Simulation summary

Crystal & Space group & Case & Theory & E_vac − EF [eV] & observed \\
\hline
Cd2SSe & P4/mmm & (110) surface, 8.3 Å film & LDA & 5.27 & - \\
TaV2Nb3N6 & P-62m, no. 189 & (10-10) face, 4.3 Å thick & PBE & 3.78 & - \\
IrMoO5 & Amm2, no. 38 & (010) face, 7.9 Å thick & revPBE & 5.06 & - \\
rutile tungsten dioxide & - & (100) face, 5.0 Å thick & r2SCAN & 6.26 & WO2 (P21/c): work function = 4.95 eV \\
AuCuSn2 & - & thin (010)-oriented layer, film thickness ca. 11 Å, {0001} surface in the underlying hexagonal setting, Pb substitution at the outermost Sn positions & PBE & 4.09 & - \\
CoNiSi4 & P4/mmm, no. 123 & (101) face, 9.2 Å thick & PBEsol & 5.07 & - \\
4H hexagonal silver & - & (0001) face, 4.8 Å thick & PBEsol & 4.69 & Ag (phase not stated): work function = 4.1 eV (adjusted value, contact potential) \\
NbWO4 & Cmmm & (010) surface, 3.5 Å film & LDA & 5.25 & - \\